Calculated properties

[SCAN+rVV10] A15 Nb3Pt, magnesium incorporated on the platinum sublattice, 1 in every 8 substituted (remark: doubtful: it includes the strain energy of another functional's geometry): substitution energy = 3.0 eV
[vdW-DF-C09] K2MgC2O6 [R-3m, rhombohedral], aluminum incorporated on the carbon sublattice, 1 in every 8 substituted (remark: doubtful: it includes the strain energy of another functional's geometry): substitution energy = 0.3 eV
[r2SCAN] Ga2AlP2As [P3m1], C substituting for P (site 3 of 4), 1 in 12 (remark: doubtful): substitution energy = 3.1 eV
[N12] infinite-layer CaCuO2, niobium incorporated on the copper sublattice, 1 in every 8 substituted (remark: doubtful: it includes the strain energy of another functional's geometry): substitution energy = -3.5 eV
[PBEsol] BaAs2P [C2/m], Si substituting for P, 1 in 8: substitution energy = 0.8 eV
[WC] MoCuAl4 [P4/mmm, tetragonal], manganese incorporated on the copper sublattice, 1 in every 4 substituted (remark: doubtful: it includes the strain energy of another functional's geometry): substitution energy = 1.4 eV
[HSE06] SnSb2Te4 [R-3m], Y substituting for Sb, 1 in 8 (remark: doubtful: it includes the strain energy of another functional's geometry): substitution energy = -3.8 eV
[r2SCAN] NbIrZn [P-62m], Ga substituting for Zn, 1 in 9: substitution energy = -0.7 eV
[PBEsol] Cu2CdSnSTe3 [Cm, monoclinic], selenium incorporated on the tellurium sublattice (site 2 of 2), 1 in every 12 substituted: substitution energy = -0.3 eV
[r2SCAN] Ta3V3O13 [Cm, monoclinic], nitrogen incorporated on the oxygen sublattice (site 12 of 13), 1 in every 26 substituted: substitution energy = 3.2 eV
[PET-OMat-S (machine-learned potential)] ScIn3GaN5 [Imm2, orthorhombic], aluminum incorporated on the indium sublattice (site 1 of 3), 1 in every 15 substituted: substitution energy = -2.7 eV
[HSE06] SrPt2CuSi2 [P-3m1, trigonal], arsenic incorporated on the silicon sublattice, 1 in every 8 substituted: substitution energy = 0.3 eV
[r2SCAN+rVV10] stannite-type Cu2CdSiTe4, hafnium incorporated on the cadmium sublattice, 1 in every 4 substituted (remark: doubtful: it includes the strain energy of another functional's geometry): substitution energy = 1.1 eV
[LDA] Sc5Si3 [P6_3/mcm, hexagonal], cadmium incorporated on the scandium sublattice (15-fold site), 1 in every 20 substituted (remark: doubtful: it includes the strain energy of another functional's geometry): substitution energy = 1.5 eV
[PBEsol] GeSi2 [Pmna, orthorhombic], aluminum incorporated on the silicon sublattice (next to 4 Si), 1 in every 16 substituted: substitution energy = 0.8 eV
[r2SCAN-L] RhCu2Al3 [P4/mmm, tetragonal], germanium incorporated on the aluminum sublattice (next to 6 Al, 4 Cu and 4 Rh), 1 in every 12 substituted (remark: doubtful: it includes the strain energy of another functional's geometry): substitution energy = 1.7 eV
[PBEsol] MgNb4O10 [P1, triclinic], zirconium incorporated on the niobium sublattice (site 4 of 4), 1 in every 8 substituted: substitution energy = -2.1 eV
[r2SCAN+rVV10] CsKSb3 [Fmmm, orthorhombic], strontium incorporated on the potassium sublattice, 1 in every 6 substituted: substitution energy = -1.0 eV
[PBEsol] CdHg2S2Se [Cmc2_1, orthorhombic], arsenic incorporated on the selenium sublattice, 1 in every 6 substituted: substitution energy = 1.7 eV
[OFR2] SrRuFeO6 [P312, trigonal], manganese incorporated on the iron sublattice, 1 in every 6 substituted (remark: doubtful: it includes the strain energy of another functional's geometry): substitution energy = -1.7 eV
[SevenNet-0 (machine-learned potential)] orthorhombic CaTiO3, yttrium incorporated on the calcium sublattice, 1 in every 8 substituted: substitution energy = -1.1 eV
[HSE06] zircon-type ZrSiO4, cadmium incorporated on the silicon sublattice, 1 in every 6 substituted (remark: doubtful: it includes the strain energy of another functional's geometry): substitution energy = 12.0 eV
[vdW-DF2] Rb2PoBr6 [Fm-3m], Te substituting for Po, 1 in 4 (remark: doubtful: it includes the strain energy of another functional's geometry): substitution energy = 0.6 eV
[HSE06] RuCo2Ni2Al5 [Cm], Ag substituting for Co (14-fold site), 1 in 6 (remark: doubtful): substitution energy = 1.5 eV
[r2SCAN] CaMo2Ge2C [P4/mmm, tetragonal], boron incorporated on the carbon sublattice, 1 in every 4 substituted: substitution energy = 0.0 eV
[PET-OMat-S (machine-learned potential)] Sc2RhGa8 [Cmmm, orthorhombic], tantalum incorporated on the scandium sublattice, 1 in every 6 substituted: substitution energy = 1.8 eV
[PET-OMat-S (machine-learned potential)] SrSnGe [P3m1, trigonal], indium incorporated on the tin sublattice, 1 in every 9 substituted: substitution energy = 0.2 eV
[PET-OMat-S (machine-learned potential)] HfAuAg [P4/nmm, tetragonal], nickel incorporated on the gold sublattice, 1 in every 8 substituted: substitution energy = 0.6 eV
[PBEsol] CaPd4P2 [P4_2/mnm, tetragonal], lanthanum incorporated on the calcium sublattice, 1 in every 4 substituted: substitution energy = -0.7 eV
[r2SCAN+rVV10+SOC] Sc3CuZn3Si2 [P31m, trigonal], indium incorporated on the silicon sublattice, 1 in every 6 substituted (remark: doubtful: it includes the strain energy of another functional's geometry): substitution energy = 1.2 eV
[PET-OMAD-S (machine-learned potential)] La2Zn2AsSbO2 [P4mm, tetragonal], indium incorporated on the zinc sublattice, 1 in every 8 substituted: substitution energy = 0.8 eV
[r2SCAN] Pb3Sn2S4Se [C2, monoclinic], bismuth incorporated on the lead sublattice (site 3 of 3), 1 in every 15 substituted (remark: doubtful): substitution energy = 1.1 eV